r²SCAN+rVV10 run on Na2HgTe2 (space group Ibam, No. 72) finished: bulk modulus = 21 GPa
r²SCAN run on SrMn7O12 (space group Im-3, No. 204) finished: bulk modulus = 209 GPa
PBEsol run on Li4RuH5 (space group I4/m, No. 87) finished: bulk modulus = 52 GPa
r²SCAN run on Na3Ca3AlAs4 (space group P63mc) finished: bulk modulus = 40 GPa
r²SCAN+U run on Li6Cu9(PO4)8 (space group P-1) finished: bulk modulus = 74 GPa
r²SCAN+rVV10 run on SiAs4Se8 (space group P-4, No. 81) finished: bulk modulus = 17 GPa
r²SCAN run on thortveitite-type Ca2As2O7 finished: bulk modulus = 88 GPa
r²SCAN run on ThRuSi2 (space group P2_1/m, No. 11) finished: bulk modulus = 154 GPa
r²SCAN run on Ag6Al (space group C2/m, No. 12) finished: bulk modulus = 107 GPa
r²SCAN run on MnCo3Ga4 (space group P4/mmm, No. 123) finished: bulk modulus = 147 GPa
r²SCAN run on AgCd3 (space group P-6m2) finished: bulk modulus = 68 GPa
r²SCAN run on Ag2BeGeS4 (space group I-4, No. 82) finished: bulk modulus = 71 GPa
r²SCAN+U run on TlFeF6 (space group R-3, No. 148) finished: bulk modulus = 25 GPa
revTPSS run on La2Os (space group Pnma, No. 62) finished: bulk modulus = 64 GPa
r²SCAN run on spinel CdIn2O4 finished: bulk modulus = 147 GPa
r²SCAN+rVV10 run on Li5Hf3Se8 (space group R-3m, No. 166) finished: bulk modulus = 53 GPa
r²SCAN run on ZrVMo (space group Imma, No. 74) finished: bulk modulus = 166 GPa
r²SCAN+U run on Fe15O16 (space group P1, No. 1) finished: bulk modulus = 152 GPa
r²SCAN run on Ti3TaIn2C2 (space group P3m1, No. 156) finished: bulk modulus = 151 GPa
r²SCAN+rVV10 run on NaCaAs3O9 (space group P-1, No. 2) finished: bulk modulus = 55 GPa
r²SCAN run on Mg2Co5B4 (space group Pbam, No. 55) finished: bulk modulus = 209 GPa
r²SCAN+rVV10 run on AgBiBr4 (space group P2/m) finished: bulk modulus = 18 GPa
r²SCAN run on Sr2CoN2 (space group I4/mmm, No. 139) finished: bulk modulus = 76 GPa
r²SCAN run on BaPt2As2 (space group I4/mmm) finished: bulk modulus = 101 GPa